atomic B adsorbate/Rh(100) system; rev-vdW-DF2; d(B_ads–Rh_surf), shortest 2.04 Å